Compound & Space group & Functional & Result \\
\hline
ordered Mg$_{0.75}$Hg$_{0.25}$O & Cmmm, no. 65 & HSE06 & calculated lowest direct bandgap 2.57 eV; calculated band gap with SOC 2.09 eV; calculated smallest same-k valence-to-conduction gap with SOC 2.52 eV \\
GdVO3 & Pnma & r²SCAN+U & average Bader volume per Gd atom 13.9 Å^3; average Bader volume per V atom 7.8 Å^3; average Bader volume per O atom 12.0 Å^3 \\